Formula, Symmetry, Theory, Theoretical minimum direct band gap [eV]
tetragonal ordered Cd0.25Mg0.25Zn0.5Te, "I-4, #82", GW (G0W0@PBEsol), 2.249